Computed values

At the rSCAN level, a free-standing 2D crystal of PtS2 (P-3m1) (4 layers) shows a computed direct band gap of 1.107 eV.

At the DFT-LDA level, cation-ordered wurtzite N4WZn3 (remark: doubtful) shows an average electron effective mass of 1.47 m₀.

According to DFT-LDA, a free-standing 2D crystal of Br4PbSn (C2/m) (2 layers) has a valence band maximum below the vacuum level of 6.71 eV.

At the DFT (PBE) level, ClLiO4 (Cmcm) shows an average electron effective mass of 0.84 m₀.

According to RPBE, Mn incorporated on the Zn sublattice in zincite (OZn) (1 in 18) has a cell spin magnetic moment of 4.998 μB and a maximum site-projected spin moment of 4.450 μB.

At the DFT-LDA level, S4SnTi(110) (Imma) (10.0 Å film) shows a valence band maximum below the vacuum level of 6.38 eV.

According to DFT (PBE), GaInN2 (Pmc2_1) has an average volume per atom of 13.8 Å³/atom.

According to DFT (PBE), Bi incorporated on the Sn sublattice in a sheet of Se2Sn (25% Bi) has an electron work function of 5.63 eV.